Simulation summary

DFT-r2SCAN gives an O atom (bonded to 2 In, 1 Ga and 1 Zn; 3.68 Å from the defect) at interstitial H (charge -1; as H on metal; nearest metals Zn at 1.7 Å, Zn at 1.7 Å, Zn at 2.6 Å, Zn at 2.8 Å and Zn at 3.3 Å) in amorphous InGaZnO<sub>4</sub> (a-InGaZnO<sub>4</sub>) (remark: not checked against measurements; a learned potential made the glass; usually not the lowest form at this charge; includes a lasting rearrangement of the glass; without the cell's charged background, about 0.2 eV higher per unit of positive charge; with the core hole its sign may differ) an initial-state chemical shift of the O 1s binding energy from its mean in the defect-free film of 0.39 eV and a ΔE<sub>B</sub>(O 1s, initial state) with respect to the same site in the defect-free cell of 0.08 eV.